Computed values

When Sr3AsN (space group No. 74) is calculated with r2SCAN+rVV10, the ⟨V_Bader⟩(Sr) is 20.3 Å^3, the ⟨V_Bader⟩(As) is 48.7 Å^3 and the ⟨V_Bader⟩(N) is 20.5 Å^3.